DFT results

reduced-density amorphous InGaZnO₄ (ρ = 4.75 g cm⁻³), In atom (bonded to 5 O and 1 H; to 5 O without the defect; 2.06 Å from the defect) at interstitial H (charge -1; as H on metal; nearest metals In at 1.9 Å, In at 2.1 Å, In at 2.8 Å, In at 2.8 Å and Zn at 2.9 Å) by r²SCAN (remark: not checked against measurements; a learned potential made the glass; the structure isn't a minimum in HSE06; usually not the lowest form at this charge; without the cell's charged background, about 0.2 eV higher per unit of positive charge; with the core hole its sign may differ) → In 1s binding energy shift without final-state effects, relative to the In average in the defect-free film 0.06 eV, In 1s binding energy shift in the initial-state approximation, relative to the same atom without the defect -0.24 eV